With DFT-r2SCAN, we obtain for Ti3Mn in P4/mmm a first-neighbor distance r(Ti–Mn) of 2.55 angstrom and a shortest Ti–Ti distance of 2.83 angstrom.

With DFT-HSE06, we obtain for orthorhombic CaYMn2O6 in Pmn21 a theoretical bandgap energy of 0.00 eV.

With DFT-r2SCAN, we obtain for YbRe3O12 in P63/m a width of the fully spin-polarized energy window below the VBM of 0.03 eV and an E_CBM(opposite spin) − E_CBM of 3.30 eV.

With r²SCAN+U, we obtain for monoclinic Tl2CaFe3F12 in C2/m an average volume per atom of 16.7 Å3/atom.